[optB88-vdW] AsGa3P3Sb [Cm, no. 8]: electronic density of states near the Fermi level (within about 0.2 eV) = 0.080 states/eV per atom
[WC] Fe2S3 [R-3c] (remark: doubtful): electronic density of states near the Fermi level (within about 0.2 eV) = 0.359 states/eV per atom
[SCAN] Sn5C4Ge [R3m], at 20 GPa: electronic density of states near the Fermi level (within about 0.2 eV) = 0.172 states/eV per atom
[MS2] hexagonal BaSe3V, antiferromagnetic order between adjacent (0001) planes: electronic density of states near the Fermi level (within about 0.2 eV) = 1.054 states/eV per atom, largest on-site spin moment = 1.142 μB
[DFT-PBE] NbVMoSi6 (niobium vanadium molybdenum silicide) [P2, no. 3]: electronic density of states near the Fermi level (within about 0.2 eV) = 0.412 states/eV per atom
[DFT (LDA)] Cl2MoP2Re [Cm, no. 8], -4.5% (100) biaxial strain: electronic density of states near the Fermi level (within about 0.2 eV) = 0.480 states/eV per atom
[DFT-r2SCAN] IrPdGe2 [P21]: electronic density of states near the Fermi level (within about 0.2 eV) = 0.529 states/eV per atom
[DFT-r2SCAN] Co4AlGe [P-6m2]: electronic density of states near the Fermi level (within about 0.2 eV) = 0.885 states/eV per atom, spin polarization around the Fermi energy = -66.48 %, largest on-site spin moment = 1.813 μB
[DFT-PBEsol] AgAu2Sb [R-3m], at 4.5 GPa: electronic density of states near the Fermi level (within about 0.2 eV) = 0.412 states/eV per atom
[DFT-r2SCAN] CHf3P3Zr [Amm2, no. 38]: electronic density of states near the Fermi level (within about 0.2 eV) = 0.323 states/eV per atom
[DFT-PBE] MoWO5 (molybdenum tungsten oxide) [I4mm, no. 107]: electronic density of states near the Fermi level (within about 0.2 eV) = 0.406 states/eV per atom
[DFT-PBE] Fe2Co4PbSi (iron cobalt lead silicide) [R-3m, no. 166]: electronic density of states near the Fermi level (within about 0.2 eV) = 0.630 states/eV per atom, spin polarization around the Fermi energy = -25.66 %, largest on-site spin moment = 2.735 μB
[DFT-PBEsol] PtPdSi2 (platinum palladium silicide) [Pmc2_1, no. 26], uniaxial strain ε = +1% along [001]: electronic density of states near the Fermi level (within about 0.2 eV) = 0.241 states/eV per atom, E(ε) − E(0) = 0.820 meV per atom, uniaxial stress (tension positive) = 1.906 GPa
[DFT-PBEsol] In2CuO4 (indium copper oxide) [I4/mmm, no. 139], same cell size and shape as Y2CuO4: electronic density of states near the Fermi level (within about 0.2 eV) = 0.111 states/eV per atom
[rev-vdW-DF2] Ru3Pt intermetallic [Pm-3m, no. 221]: electronic density of states near the Fermi level (within about 0.2 eV) = 1.026 states/eV per atom, mean magnitude of the group velocity on the Fermi surface = 5.722 10⁵ m/s, modulus of rigidity (Hill average) = 196.0 GPa, Young's modulus (Voigt–Reuss–Hill average) = 487.4 GPa, C11 = 512.9 GPa, C12 = 218.1 GPa
[DFT-PBEsol] Sb4P3As [Amm2], on the lattice of In4P3As: electronic density of states near the Fermi level (within about 0.2 eV) = 0.436 states/eV per atom